DFT results

an O vacancy near the interface of amorphous HfO2 on amorphous In2O3, 1.0 Å into the amorphous HfO2 from interface 1 by HSE06 (remark: one site in one model; one charge is only metastable; this method missed its lab check) => +1/0 CTL referenced to the VBM of amorphous In$_{2}$O$_{3}$ 2.88 eV